{"formula": "cubic copper(I) tetracyanoborate", "sg": "P-43m", "case": "point defect Se_N, 12.5% Se doping", "xc": "DD-r2SCANH", "total magnetization of the cell [Bohr magnetons]": 1, "largest local magnetic moment (spin contribution) [Bohr magnetons]": 0.449}
{"formula": "orthorhombic CaYAu2Ga4", "sg": "Amm2", "case": "point defect Mg_Ca, sublattice concentration 1/4", "xc": "PET-OMAD-S (machine-learned potential)", "energy of substitution [eV]": 1.2}
{"formula": "wurtzite indium(III) antimonide", "case": "point defect Cl_Sb, sublattice concentration 1/24", "xc": "optB86b-vdW", "calculated gap between the highest occupied and lowest unoccupied levels [eV]": 0.000}
{"formula": "trigonal Ru2BiO6", "sg": "P-31m", "case": "point defect v_Ru^0, supercell size: 27 atoms", "xc": "DFT (PBEsol)", "DOS within ~0.4 eV of EF [states/eV per atom]": 0.637}
{"formula": "triclinic In4Ga2PAs5", "sg": "P1", "case": "point defect v_In^0 (site 2 of 4), 36-atom supercell, referenced to the pure elements", "xc": "r2SCAN+D3(BJ)", "formation energy [eV]": 4.1}
{"formula": "indium vanadate", "case": "thin (001)-oriented layer, about 7 Å thick, with sulfur in place of the outermost oxygen", "xc": "DFT (PBEsol)", "DOS within ~0.2 eV of EF [states/eV per atom]": 0.360, "degree of spin polarisation around EF [%]": 53.75}
{"formula": "triclinic RhSnS", "sg": "P-1", "case": "point defect Sb_S, sublattice concentration 1/12", "xc": "HSE06 hybrid DFT", "calculated width of the largest electronic gap close to EF [eV]": 0.245, "calculated gap between the highest occupied and lowest unoccupied levels [eV]": 0.000}
{"formula": "trigonal Ti4Nb3Pt2", "sg": "P-3m1", "xc": "r2SCAN+SOC", "DOS within ~0.2 eV of EF [states/eV per atom]": 0.583}
{"formula": "cubic WAu", "sg": "Pm-3m", "case": "(110) surface, 9.0 Å thin film", "xc": "optB88-vdW", "DOS within ~0.2 eV of EF [states/eV per atom]": 1.181}
{"formula": "tetragonal LaYMn4Si4", "sg": "P4/mmm", "case": "point defect Si_Mn^0, supercell size: 30 atoms", "xc": "SCAN+rVV10", "DOS within ~0.4 eV of EF [states/eV per atom]": 0.518, "degree of spin polarisation around EF [%]": -28.18, "total magnetization of the cell [Bohr magnetons]": 25.1, "largest local magnetic moment (spin contribution) [Bohr magnetons]": 3.110}
{"formula": "rhombohedral LiFePb2O6", "sg": "R3", "case": "point defect v_O^0 (next to 1 Fe and 1 Li), supercell size: 40 atoms", "xc": "DFT (PBEsol)", "remark": "doubtful: the cell isn't fully relaxed", "DOS within ~0.4 eV of EF [states/eV per atom]": 0.319, "degree of spin polarisation around EF [%]": -41.12, "total magnetization of the cell [Bohr magnetons]": 6.599, "largest local magnetic moment (spin contribution) [Bohr magnetons]": 1.752}
{"formula": "triclinic Rh2Pd13", "sg": "P-1", "case": "point defect Cu_Rh, sublattice concentration 1/4", "xc": "DFT (PBEsol)", "remark": "doubtful", "total magnetization of the cell [Bohr magnetons]": 0.000, "largest local magnetic moment (spin contribution) [Bohr magnetons]": 0.000}